DFT results

[r2SCAN+rVV10] H2SO5 in #61: effective mass of electrons along the crystallographic a axis = 0.80 m0, electron effective mass along [010] = 21 m0, me* along c = 24 m0
[r2SCAN+U] ZnMnTi2O6 in #146: ab-plane effective electron mass = 3.9 m0, me* along c = 10 m0
[r2SCAN+U] SrMoO3 in #2: electron effective mass in a direction tilted 45 degrees from the c axis = 0.58 m0, effective electron mass at 2° to the b* axis = 5.1 m0, effective electron mass at 44° to the a direction = 21 m0
[r2SCAN+U] AcCoNbO6 in #5: conduction-band effective mass 4° off the bc-plane normal = 16 m0, electron effective mass along [010] = 19 m0
[r2SCAN] t-ZrO2: ab-plane effective electron mass = 0.68 m0, me* along c = 2.4 m0
[r2SCAN+rVV10] Sb(CH3)(N3)2 in #2: electron effective mass me* at 16° from the (001) normal = 1.9 m0, electron effective mass at 16° from [1−10] = 2.8 m0, electron effective mass at 8° from [110] = 8.4 m0
[r2SCAN+rVV10] HgInTeI in #156: ab-plane effective electron mass = 0.16 m0, me* along c = 0.15 m0
[r2SCAN+rVV10] BaSr3Bi2O in #107: ab-plane effective electron mass = 0.17 m0, me* along c = 1.0 m0